Calculated properties

- interstitial hydrogen in amorphous InGaZnO4 quenched at 3 K/ps, model 2 (168 atoms/cell), Fermi level at EC, reservoir ½H2: HSE06 (remark: a learned potential made the glass; the activation energy is too high, to judge by measurements) E_f + Em (lowest formation energy, long-range migration barrier), q = +1 0.36 eV